Simulation summary

Ge2SiN4 (#6), neutral silicon vacancy (site 2 of 2), 42 atoms per supercell / PBEsol / M_tot per cell: 4 Bohr magnetons / max. atomic spin moment m_s: 0.700 Bohr magnetons
ThHfSi2O8 (#119), substitutional phosphorus on the oxygen site (site 1 of 2), substitution level 1/24 / LDA / M_tot per cell: 1 Bohr magnetons / max. atomic spin moment m_s: 0.297 Bohr magnetons
MgCd2ZnO4 (Pm), neutral Cd vacancy (site 2 of 2), 32-atom cell / PBE / M_tot per cell: 2 Bohr magnetons / max. atomic spin moment m_s: 0.357 Bohr magnetons
hexagonal GeO2, substitutional nitrogen on the oxygen site, 5.56% N doping / PBE / M_tot per cell: 1 Bohr magnetons / max. atomic spin moment m_s: 0.884 Bohr magnetons
Al2O3 (#160), substitutional germanium on the aluminum site (5-fold site), substitution level 1/14 / HSE06 (remark: doubtful) / M_tot per cell: 0.988 Bohr magnetons
Hf3TiS4Se4 (P3m1), neutral Se vacancy (site 1 of 4), 48-atom cell / PBEsol (remark: doubtful: the moment doesn't fit the electron count, so bands are partly filled on this k-mesh) / M_tot per cell: 1.233 Bohr magnetons / max. atomic spin moment m_s: 0.181 Bohr magnetons
CoAl (R-3m), Ru substituting for Co, 1 in 16 / PBEsol (remark: doubtful) / M_tot per cell: 7.863 Bohr magnetons
wurtzite AlN (P63mc), neutral Al vacancy, 48-atom cell / PBEsol / M_tot per cell: 3 Bohr magnetons / max. atomic spin moment m_s: 0.432 Bohr magnetons
tetragonal double perovskite GaSr2SbO6, neutral antimony vacancy, 40 atoms per supercell / RPBE / M_tot per cell: 5.002 Bohr magnetons / max. atomic spin moment m_s: 0.553 Bohr magnetons
ordered NaTa0.5Nb0.5O3 (#148), neutral niobium vacancy, 40 atoms per supercell / PBEsol / M_tot per cell: 5.001 Bohr magnetons / max. atomic spin moment m_s: 0.531 Bohr magnetons
NiMnCl4, substitutional indium on the manganese site in a sheet, 16.7% In doping / PBE / M_tot per cell: 36 Bohr magnetons / max. atomic spin moment m_s: 4.614 Bohr magnetons
SnSi5C6 (#156), neutral silicon vacancy (site 3 of 5), 48 atoms per supercell / PBEsol (remark: doubtful) / M_tot per cell: 0.214 Bohr magnetons / max. atomic spin moment m_s: 0.080 Bohr magnetons
InAlAs2 (Ima2), neutral Al vacancy (site 2 of 2), 32-atom cell / PBE (remark: doubtful: the moment doesn't fit the electron count, so bands are partly filled on this k-mesh) / M_tot per cell: 0.535 Bohr magnetons / max. atomic spin moment m_s: 0.045 Bohr magnetons
ZnSn3O4 (#25), substitutional chlorine on the oxygen site (next to 2 Zn), substitution level 1/16 / r2SCAN+D3(BJ)-ATM (remark: doubtful) / M_tot per cell: 0.111 Bohr magnetons / max. atomic spin moment m_s: 0.003 Bohr magnetons
CaSO4 (Pmn21), neutral Ca vacancy, 24-atom cell / vdW-DF-cx / M_tot per cell: 2 Bohr magnetons / max. atomic spin moment m_s: 0.327 Bohr magnetons
ordered Sn0.5Si0.5HfO4 (#44), neutral hafnium vacancy (site 1 of 2), 24 atoms per supercell / PBE / M_tot per cell: 3.998 Bohr magnetons / max. atomic spin moment m_s: 0.369 Bohr magnetons
WO3 (#129), neutral tungsten self-interstitial, 32 atoms per supercell / PBEsol (remark: doubtful: the moment doesn't fit the electron count, so bands are partly filled on this k-mesh) / M_tot per cell: 2.816 Bohr magnetons / max. atomic spin moment m_s: 1.902 Bohr magnetons
SrCrO4 (P21/c), Y substituting for Sr, 1 in 4 / PBE+U / M_tot per cell: 1 Bohr magnetons / max. atomic spin moment m_s: 0.793 Bohr magnetons
ZnMgSiO4 (#24), substitutional aluminum on the zinc site, substitution level 1/4 / PBE (remark: doubtful) / M_tot per cell: 0.185 Bohr magnetons / max. atomic spin moment m_s: 0.092 Bohr magnetons
ordered Ge0.9Si0.1 (#8), neutral interstitial hydrogen, 30 atoms per supercell / PBE (remark: doubtful) / M_tot per cell: 0.330 Bohr magnetons / max. atomic spin moment m_s: 0.051 Bohr magnetons
HAl5O8 (#186), substitutional germanium on the aluminum site (site 1 of 3), substitution level 1/10 / PBE (remark: doubtful) / M_tot per cell: 0.125 Bohr magnetons / max. atomic spin moment m_s: 0.025 Bohr magnetons
rock-salt NaF, substitutional cobalt on the sodium site, substitution level 1/16 / PBEsol / M_tot per cell: 2.074 Bohr magnetons / max. atomic spin moment m_s: 1.887 Bohr magnetons
Al5GaN6 (#146), substitutional carbon on the nitrogen site (site 4 of 4), 16.7% C doping / optB88-vdW / M_tot per cell: 0.946 Bohr magnetons / max. atomic spin moment m_s: 0.440 Bohr magnetons
ordered In0.5Al0.5P0.5As0.5 (#156), neutral indium vacancy, 36 atoms per supercell / optB86b-vdW (remark: doubtful) / M_tot per cell: 0.496 Bohr magnetons / max. atomic spin moment m_s: 0.088 Bohr magnetons
monoclinic MnLi2O3, substitutional platinum on the lithium site (site 2 of 3), substitution level 1/12 / LDA / M_tot per cell: 0.994 Bohr magnetons / max. atomic spin moment m_s: 2.577 Bohr magnetons
LaKO2 (#166), substitutional chromium on the lanthanum site, substitution level 1/7 / BLYP / M_tot per cell: 3 Bohr magnetons / max. atomic spin moment m_s: 2.845 Bohr magnetons
Ni2MgO4 (#88), substitutional indium on the magnesium site, substitution level 1/4 / LDA / M_tot per cell: 8.916 Bohr magnetons / max. atomic spin moment m_s: 0.869 Bohr magnetons
ordered W0.5Mo0.5S1.5Te0.5 (#156), substitutional chlorine on the sulfur site (site 1 of 3), 16.7% Cl doping / LDA (remark: doubtful) / M_tot per cell: 0.000 Bohr magnetons / max. atomic spin moment m_s: 0.000 Bohr magnetons
sanmartinite (WZnO4), substitutional copper on the zinc site, substitution level 1/4 / PBEsol / M_tot per cell: 1 Bohr magnetons / max. atomic spin moment m_s: 0.611 Bohr magnetons
chalcopyrite Ga0.5Al0.5N, substitutional zinc on the aluminum site, substitution level 1/8 / r2SCAN+D4 (remark: doubtful) / M_tot per cell: 0.333 Bohr magnetons / max. atomic spin moment m_s: 0.059 Bohr magnetons
SiO2 (C2), As substituting for O (site 5 of 5), 1 in 24 / SCAN / M_tot per cell: 1 Bohr magnetons / max. atomic spin moment m_s: 0.394 Bohr magnetons
ordered In0.5Al0.5P0.5Sb0.5 (#156), neutral aluminum on the phosphorus site, 36 atoms per supercell / vdW-DF-cx (remark: doubtful: the moment doesn't fit the electron count, so bands are partly filled on this k-mesh) / M_tot per cell: 1.498 Bohr magnetons / max. atomic spin moment m_s: 0.376 Bohr magnetons